Simulation summary

- LuTi2Al3Ga (space group Fmm2, No. 42): DFT (r2SCAN) mean bond length at the Al site for 9-fold coordination 2.799 angstrom
- HfV2Al3In (space group Fmm2, No. 42): DFT (r2SCAN) mean bond length at the Al site for 9-fold coordination 2.721 angstrom